Ag$_2$InBS$_4$ (I$\bar{4}$, No. 82); r²SCAN (remark: signs depend on the cell's orientation); Pockels coefficient (r51) 3.14 pm/V; Pockels coefficient (r41) -3.02 pm/V; Pockels coefficient (r13) 2.95 pm/V; Pockels coefficient (r63) -2.25 pm/V
Ba$_4$SbAsO (I4mm, No. 107); r2SCAN and r2SCAN+rVV10 (remark: signs depend on the cell's orientation); Pockels coefficient (r33) -5.52 pm/V; Pockels coefficient (r51) 4.38 pm/V; Pockels coefficient (r13) 3.09 pm/V
Zr2ON2 (P1); r²SCAN (remark: signs depend on the cell's orientation); Pockels coefficient (r51) -0.15 pm/V; Pockels coefficient (r63) -0.13 pm/V; Pockels coefficient (r41) -0.12 pm/V; Pockels coefficient (r13) -0.08 pm/V; Pockels coefficient (r42) -0.08 pm/V; Pockels coefficient (r61) -0.04 pm/V
HgCd$_2$S$_3$ (Cmc2$_1$, No. 36); r2SCAN and r2SCAN+rVV10 (remark: signs depend on the cell's orientation); Pockels coefficient (r33) 6.94 pm/V; Pockels coefficient (r23) -3.65 pm/V; Pockels coefficient (r42) -2.87 pm/V; Pockels coefficient (r51) -2.77 pm/V; Pockels coefficient (r13) -2.69 pm/V